| Compound | Space group | System | Method | Remark | Result |
|---|---|---|---|---|---|
| Be1 Cd2 S3 | P-3m1 | - | GGA-PBEsol | - | V/N 17 Å³/atom |
| Ca1 Co2 O6 | P-31m | - | TASK | - | total magnetic moment per atom 0.4 μB per atom |
| TiNbC2 | R3m | - | PET-OMat-S (machine-learned potential) | without LO-TO splitting | highest Γ-point phonon frequency 682 1/cm |
| Al2 C4 Nb5 Ti1 | P3m1 | - | mBEEF | - | DOS within ~0.4 eV of EF 0.309 states/eV per atom |
| Ba1 Sn1 Sr1 | F-43m | - | DFT-LDA | - | Poisson's ratio (Voigt–Reuss–Hill average) 0.305; polycrystalline longitudinal sound velocity 3.089 km/s; polycrystalline shear wave velocity 1.637 km/s; θD from elastic constants 155.5 K |
| B2 Mg1 N4 Si1 | I-42m | - | r²SCAN+D3(BJ)-ATM | doubtful | hole eff. mass (directional harmonic avg.) 1.726 mₑ |
| Na2TaBiO6 | R3 | +1.6% biaxial strain in the (0001) plane | rev-vdW-DF2 | - | V/N 13 Å³/atom |
| TiRhCoNi | Pmmm | - | MACE-MPA-0 (machine-learned potential) | - | V/N 13 Å³/atom |